DFT results

Crystal & Space group & Theory & Result \\
\hline
In2 La5 Te2 & Cmce, #64 & r²SCAN+rVV10 & electric field gradient (EFG) V$_{zz}$ at indium nuclei 7.42 ×10²¹ V/m²; EFG asymmetry parameter η at the In site 0.02; In NQCC (absolute value) 138 MHz; maximum indium nuclear quadrupole resonance (NQR) frequency 23.1 MHz; electric field gradient (EFG) V$_{zz}$ at tellurium nuclei -2.37 ×10²¹ V/m²; EFG asymmetry parameter η at the Te site 0.58 \\
Hf2IrAl3 & P63/mmc & DFT-r2SCAN & nearest-neighbour bond length d(Ir–Al) 2.59 Å; nearest-neighbour bond length d(Hf–Al) 3.02 Å \\